Formula & Symmetry & Functional & Result \\
\hline
InAlW2O8 & P-3m1 & r2SCAN+U shifted to the HSE06 gap & RI at 589 nm (polarization ⊥ c) 1.97; index of refraction along c at a wavelength of 589 nm 2.00 \\
Ca2AgSn & Fm-3m & r2SCAN & ε2^inter(0.5 eV) 1.9; ε2^inter(0.75 eV) 19; ε2^inter(1 eV) 26; ε2^inter(1.25 eV) 15; ε2^inter(1.5 eV) 20; ε2^inter(2 eV) 15 \\